Computed values

Crystal	Space group	Case	Theory	Theoretical electronic band gap [eV]
WMo	#166	on the lattice of NbMo	DFT-PBEsol	0.00